{"formula": "SrSiAs₂O₈", "sg": "C2/m", "case": "(100) slab, 3.9 Å thick layer", "xc": "DFT-PBEsol", "ionization energy [eV]": 6.15}
{"formula": "RhU₂C₂", "sg": "I4/mmm", "case": "(001) slab, 12.3 Å thick layer", "xc": "DFT-PBEsol", "E_vac − E_F [eV]": 3.14}
{"formula": "MgScGaSe4", "sg": "P222", "xc": "hybrid DFT (HSE06)", "average bond length from Ga to its 4 closest atoms [angstrom]": 2.428}
{"formula": "ZnRhHfSc", "sg": "P4mm", "case": "(110) slab, 6.9 Å thick layer", "xc": "DFT (r2SCAN)", "E_vac − E_F [eV]": 3.98}
{"formula": "12R-Ru₃ZrBa₄O₁₂", "xc": "DFT-PBEsol", "formation energy from the elements [eV/atom]": -2.28}
{"formula": "ZnAu₇", "sg": "Fm3̄m", "case": "Hg_Zn defect, 1 out of 4", "xc": "DFT (r2SCAN)", "electronic DOS in a window of about ±0.4 eV centered on the Fermi energy [states/eV per atom]": 0.297}
{"formula": "Cd₅MgS₂Se₄", "sg": "R3", "case": "As_Se defect (next to 3 Cd and 1 Mg), 1 out of 8", "xc": "r²SCAN+D3(BJ)", "M_tot per cell [μB]": 1, "maximum local spin moment [μB]": 0.400}
{"formula": "Zn₂Au₂Pd₅", "sg": "C2/m", "xc": "DFT-PBEsol", "Debye temperature (elastic) [K]": 271.8}